First-principles data

Ga₅AlP₄As₂ in P3m1, under uniaxial strain of +1% in the [11-20] direction by DFT (PBEsol) (remark: without LO-TO splitting) → highest Γ-point phonon frequency 453 cm⁻¹
KLi₂As in R3m by DFT (PBEsol) (remark: doubtful) → lattice thermal conductivity (κ_xx + κ_yy + κ_zz)/3 at 300 K 2.716 W m⁻¹ K⁻¹, κ_L along the c axis at 300 K 1.702 W m⁻¹ K⁻¹, directionally averaged lattice thermal conductivity at 300 K without isotope scattering 2.735 W m⁻¹ K⁻¹
Mg₂Si₂P₃Sb in C2 by PBEsol+D3 → harmonic average of the effective mass of holes over crystal directions 0.285 mₑ
CdSnO2 in I-42d by r2SCAN+rVV10 → volume per atom 17.4 Å3/atom
Ag₂Al in I4/mmm by SevenNet-0 (machine-learned potential) → heat of formation -0.07 eV atom⁻¹
FeSi2 in P4/mmm by SG4 → average DOS within approximately ±0.2 eV of the Fermi level 0.397 states/eV per atom, mean Fermi velocity ⟨v_F⟩ 2.540 10⁵ m/s
Ta₅VSe₄ in Cmmm by r2SCAN+rVV10 → mass density 11.23 g/cm³, mean nearest-neighbour distance 2.686 Å, lattice parameter a 4.735 Å, b-axis lattice constant 16.77 Å, cell parameter along the c axis 4.736 Å, average distance from Ta to its 10 nearest neighbors 2.826 Å
LiRhSe2 in R-3m by DFT-LDA → heat of formation -0.70 eV atom⁻¹